At the PBEsol level, niobium-site tantalum in HfNbCN (R3m, No. 160) (1-in-7 replacement) shows a D(E) averaged from about 0.4 eV below to about 0.4 eV above EF of 0.306 states/eV per atom.
According to r2SCAN, zirconium-site tungsten in AlZr (P-6m2, No. 187) (1-in-18 replacement) has a D(E) averaged from about 0.4 eV below to about 0.4 eV above EF of 0.914 states/eV per atom.